Simulation summary

We ran DFT (r2SCAN) on an O atom (bonded to 3 Ga and 1 Zn; 3.05 Å from the defect) at an O vacancy (charge +2; the missing O was bonded to 1 In and 2 Ga; nearest metals In at 2.4 Å, Ga at 2.4 Å, Zn at 2.7 Å, Zn at 2.8 Å and Zn at 3.0 Å) in amorphous mixed oxide of indium, gallium and zinc in the atomic proportions 1:2:1 (remark: not checked against measurements; a learned potential made the glass; without the cell's charged background, about 0.2 eV higher per unit of positive charge; with the core hole its sign may differ) and found that its initial-state contribution to the O 1s binding energy shift from the average over O atoms in the defect-free film is 0.03 eV and its initial-state O 1s core-level shift (CLS) from the same atom's binding energy in the pristine structure is -0.21 eV.
We ran HSE06 on r²SCAN+rVV10 geometries on an antiparallel bilayer of CdI2-type ZnBr2 on GaSe in AbbA CbA stacking (stacking written from the bottom layer up, anion sites capitalized, lattice mismatch fully accommodated by strain) (remark: not checked against measurements) and found that its calculated bandgap is 2.9 eV.
When complex of Cr_Mo and a nearby H adatom in unsupported monolayer 2H-MoSe<sub>2</sub> is calculated with rev-vdW-DF2 (remark: the same atoms are lower as another defect; its spin or shape changed in this method; such values missed their lab check), the ε(+/0) − E<sub>v</sub> is 0.24 eV, the E<sub>c</sub> − ε(+/0) is 1.26 eV, the Fermi-level position of the +1/0 charge-state transition, with the vacuum level as zero is -5.30 eV, the ε(0/-) − E<sub>v</sub> is 1.45 eV, the E<sub>c</sub> − ε(0/-) is 0.04 eV and the Fermi-level position of the 0/-1 charge-state transition, with the vacuum level as zero is -4.08 eV.
We ran RPBE//rev-vdW-DF2 on the dissociation of adsorbed Mo(N(CH<sub>3</sub>)<sub>2</sub>)4 into adsorbed Mo(N(CH<sub>3</sub>)<sub>2</sub>)3 and adsorbed N(CH<sub>3</sub>)<sub>2</sub> on Mo(110) carrying 11.4 Si atoms per nm² (1.75 nm² surface supercell) (remark: the surface itself rearranges; DFT didn't follow the whole path) and found that its transition-state level on the energy profile, with the gas-phase reactant as zero is 1.02 eV.
When the reaction dmap* + HI* → Hdmap* + I* on Cu(111) (Hdmap: 1-dimethylamino-2-propanol, dmap: 1-dimethylamino-2-propoxide) is calculated with RPBE//rev-vdW-DF2 (remark: a lower path, on which other bonds change too, may exist), the reaction barrier referenced to the separately adsorbed reactants is 0.51 eV.
We ran DD-PBE0 on HSE06 geometries on a defect pair of a carbon-for-oxygen substitution and a strontium-for-hafnium substitution in ordered Hf<sub>0.5</sub>Zr<sub>0.5</sub>O<sub>2</sub> (space group Pc) (polar orthorhombic phase, Hf and Zr in alternate (001) planes, charge +1, spin 1/2, on the O site with 2 Hf and 2 Zr at a mean 2.19 Å, about C1 symmetry, nucleus: Zr with 7 O at 2.01 to 2.31 Å, 3.26 Å from the atom with the most spin) (remark: this charge is never the stable one; the isotropic part is numerically unsure by about 3 MHz; the isotropic part lacks core polarization) and found that its ⁹¹Zr isotropic hyperfine coupling constant is -19.6 MHz.
When Hf/Ru(0001) (single adatom, B step, triangular microfacet) is calculated with RPBE, the total-energy difference, adatom at the base of the step minus adatom on the terrace is -0.628 eV.
We ran HISS on V_In close to the interface of Al<sub>2</sub>O<sub>3</sub> and In-terminated InP(001) (9.4 Å into the InP from interface 2, the lower cation-terminated (001) face of InP against Al2O3, at a site bonded to 4 P) (remark: one site in one model; shallow levels aren't counted; the defect moves or rebonds away from this site) and found that its equilibrium trap charge state with the Fermi level at E<sub>v</sub> of InP is 1 e and its stable defect charge state at E<sub>F</sub> = E<sub>C</sub> of InP is -3 e.
When an N atom (in C4H12NSi; bonded to 2 C and Si) of the adsorbed product of the step N-H* + SiH2(NEt2)2 → N-SiH2(NEt2)* + HNEt2 on (111)-oriented TiN with one NH on every N site of the next growth layer (adsorbate coverage of 1.08 per nm²) is calculated with r²SCAN+rVV10 (remark: an idealized termination; the product may have lower forms), the N-C bond distance is 1.46 Å, the N-Si bond distance is 1.74 Å and the z coordinate relative to the highest non-hydrogen atom of the slab without adsorbate is 2.7 Å.
We ran r²SCAN+rVV10 on a WSSe/WSSe bilayer whose lower layer has its Se side up and upper layer its Se side down (S-W-Se then Se-W-S from the bottom), stacked midway between AbA BcB and AbA CaC (out-of-plane pressure of 4 GPa, stacking labeled bottom to top, anions in uppercase) (remark: not checked against measurements) and found that its GSFE (enthalpy) w.r.t. AbA BcB stacking is 33.88 meV per unit cell and its d<sub>int</sub> (distance between the layers' facing atomic planes) is 3.062 Å.
When the [Fe(C<sub>6</sub>H<sub>6</sub>O<sub>7</sub>)(H<sub>2</sub>O)<sub>3</sub>] species in an aqueous medium (octahedral, quintet, ligand bound by 1 alcohol OH and 2 carboxyl O, protonated at carboxyl O and coordinated alcohol O; ligand, in any protonation state: citrate) is calculated with ωB97M-V/SMD//B3LYP-D4 with no outer waters, the highest occupied orbital eigenvalue ε<sub>H</sub> is -8.492 eV, the E<sub>LUMO</sub> (possibly a diffuse state) is 0.509 eV, the solvation free energy (continuum model) is -321.5 kJ mol⁻¹ and the net dipole moment is 30.60 D.
When a Zn atom (bonded to 4 O at 1.88 to 2.00 Å) in amorphous In-Ga-Zn oxide (In:Ga:Zn = 1:3:6) (defect-free, quenched sample 5) is calculated with r²SCAN with semicore states (remark: such values missed their lab check; a learned potential made the glass), the QCC C_Q for Zn-67 is -18.3 MHz.
We ran LAK on r²SCAN geometries on AlP (F-43m) with Si on 3.12% of the Al sites (7.6×10²⁰ cm⁻³) (periodic array of neutral dopants, at the undoped r2SCAN lattice, no spin-orbit coupling) (remark: not checked against measurements) and found that its rigid-band E<sub>F</sub> − E<sub>CBM</sub> of the pure host at equal electron concentration is 0.324 eV and its D(E<sub>F</sub>) for rigid bands of the pure host at matched electron density is 4.1e+21 per eV per cm³.
We ran harmonic transition-state theory on rev-vdW-DF2 on the reaction Rh(EtCp)(cod)* + O* → Rh(cyclo[CH2CH2CHCHCH2CHCHCH])(EtCp)* + OH* on Rh(100) (cod: 1,5-cyclooctadiene) (remark: this method missed its lab check on barriers; a bond is so stretched that an adsorbate may be little more than its pieces; a lower path, on which other bonds change too, may exist) and found that its log10(k<sub>rev</sub>/s⁻¹) at 300 °C, per site at unit coverages is -16.5.
We ran DFT (r2SCAN) on a defect pair of a carbon-for-nitrogen substitution and a magnesium-for-aluminum substitution in wurtzite AlN (space group P6<sub>3</sub>mc) (lowest-energy configuration for each charge state) (remark: the pair may not be bound; not checked against measurements) and found that its lowest of the three principal elastic dipole components, charge -2, Fermi level pinned to the VBM (positive = lattice dilation) is -4.3 eV, its intermediate principal value of the elastic dipole tensor (positive = expansive) for charge state -2, Fermi level at the VBM is 22.4 eV and its elastic dipole tensor, max. principal value (q = -2, E<sub>F</sub> at VBM, > 0 for expansion) is 22.4 eV.
We ran harmonic transition-state theory on rev-vdW-DF2 on the reaction Ni(iPr-dad)2* → Ni(iPr-dad)* + iPr-dad* on Ni/Si-terminated NiSi(111) precovered with 2.6 H per nm² (1.54 nm² cell, iPr-dad: 1,4-diisopropyl-1,4-diazabutadiene) (remark: this method missed its lab check on clean surfaces' barriers; the layer rearranges into a higher form than its reference, and a lower one may exist; any barrier to entering the layer is left out; DFT didn't follow the whole path; the saddle is mainly another motion than the bond's breaking; may be too fast, as any rise to the separated fragments isn't counted) and found that its log₁₀ of the reaction probability per gas-surface collision at 300 °C, without blocking by the layer is -4.4.
We ran HSE06 on r²SCAN geometries on a Zn atom (with a share of the trapped electrons; neighbours O at 1.91, 1.97 and 2.05 Å; nearest metal In at 2.52 Å; 4.36 Å from the defect) at interstitial H (charge -1; as a hydroxyl; nearest metals In at 2.4 Å, In at 2.7 Å, In at 2.7 Å, In at 3.0 Å and Ga at 3.2 Å) in amorphous mixed oxide of indium, gallium and zinc in the atomic proportions 3:1:1 (remark: such values missed their lab check; a learned potential made the glass; the structure isn't a minimum in HSE06; it may ionize in a larger cell; metals trap two of the electrons, and in HSE06 such forms are almost never as stable as charge +1) and found that its QCC C_Q for Zn-67 is -17.6 MHz and its EFG tensor asymmetry is 0.58.
We ran DFT (r2SCAN) on Pt on Mg's site in MgO (space group Fm-3m) (charge +2) (remark: such values missed their lab check) and found that its initial-state O 1s core-level shift (CLS) in binding energy vs. pristine bulk, mean over 6 atoms 2.0 Å from the defect centre is 2.27 eV.
We ran PBEsol ΔSCF on r²SCAN+rVV10 geometries on a P atom (bonded to 3 H, and to Ga of the surface) of intact adsorbed PH3 on bare GaAs(110) (coverage 0.74 per nm²) (remark: its lab check passed, but had no case like this) and found that its P 2p3/2 core ionization energy (relative to the vacuum level of the surface with no adsorbate, calibrated using one experimental peak) is 136.26 eV.
When F on O's site in wurtzite BeO (space group P63mc) (net spin 1 μB at charge -2 and 0 μB at charge -3, in a metastable form at charge -3) is calculated with hybrid DFT (HSE06) (remark: one charge is never the lowest (negative U); such values missed their lab check), the Franck–Condon shift d<sub>FC</sub> in charge state -2, from the geometry of charge state -3 is 1.66 eV, the HR factor, q = -2, starting at the q = -3 geometry is 31, the effective mode energy in charge state -2, one-dimensional -2/-3 configuration coordinate is 45 meV, the Franck–Condon shift d<sub>FC</sub> in charge state -3, from the geometry of charge state -2 is 1.94 eV, the HR factor, q = -3, starting at the q = -2 geometry is 33 and the effective mode energy in charge state -3, one-dimensional -2/-3 configuration coordinate is 52 meV.
We ran r²SCAN molecular dynamics on the recoil ejection of Ga(OH) from the surface of GaN(0001) with three of every four top Ga atoms bonded to OH and the fourth to H<sub>2</sub>O (11.01 eV center-of-mass recoil of Ga(OH) along the outward normal, with its Ga atom 2.34 Å below the highest atom and 3 Ga-N bonds to the substrate, cell area 1.05 nm², T = 0 K, one trajectory) and found that its largest force drawing Ga(OH) back toward the surface is 5.90 eV/Å, its increase in Ga(OH) height at maximum force F<sub>max</sub> is 1.02 Å, its polar emission angle of Ga(OH) on clearing the surface is 26 deg, its tangential translational energy of the Ga(OH) fragment as it breaks free of the surface is 0.15 eV, its E<sub>kin</sub> (rot. + vib.) of the outgoing Ga(OH) as it escapes the surface is 0.33 eV and its substrate kinetic energy as Ga(OH) escapes from the surface is 2.05 eV.
We ran r²SCAN + Landauer transport on substitutional Ni on the Al site at the Σ7(321)[-111] symmetric tilt grain boundary in CsCl-type RuAl (solute coverage of 1.0 nm⁻²) (remark: this method missed its lab check on pure metals' clean boundaries; may not be converged) and found that its excess specific resistance relative to the clean boundary is 0.040 fΩ m², its specific resistance is 1.16 fΩ m², its average reflection probability R is 61.4 % and its Landauer–Büttiker conductance per unit area is 0.5282 ×10¹⁵ S/m².
When a ruthenium-for-nickel substitution in NiSi<sub>2</sub> (space group Fm-3m) is calculated with DFT (r2SCAN), the q<sub>Bader</sub>(Ru) is -1.40 e, the Ru magnetic moment is 0 μB and the closest Ru-Si contact is 2.40 Å.
When the band of the O-H stretch of hydrogen-bonded OH bonded to Si (the lower in wavenumber of 2 such; one mode per cell) at the reacting site after the step Ge-O-H* + Hf(NMe2)4 → Ge-O-Hf(NMe2)3* + HNMe2 (earlier: GeCl4 binds at O-H and loses Cl as HCl, then H2O replaces the grafted group's Cl with OH, releasing HCl (three times)) on SiO<sub>2</sub>(101) (α-cristobalite, 4.9 single silanols/nm²) (1.6 nm² supercell) is calculated with rev-vdW-DF2 (remark: not checked against measurements; the product may have lower forms), the infrared band strength per cell for out-of-plane polarisation is 160 km/mol.